Simulation summary

When the etch step (*N)SiF3 + HCOOH(g) → *NH + SiF3(OCHO)(g) (HCOOH breaking the last Si-N back bond; once the site has reacted with 2 HF) on β-Si3N4(0001) with 6.0 NH2 and 6.0 NH per nm² (1.50 nm² cell) is calculated with HSE06-D3(BJ)//r2SCAN+rVV10 (remark: r2SCAN+rVV10 missed its lab check on barriers), the activation energy from the adsorbed state is 0.86 eV, the energy of the TS referenced to the separated reactants is 0.16 eV, the reverse reaction barrier with an intermediate as the initial state is 1.14 eV and the maximum energy climb along the path through desorption, from any state to a later one is 0.97 eV.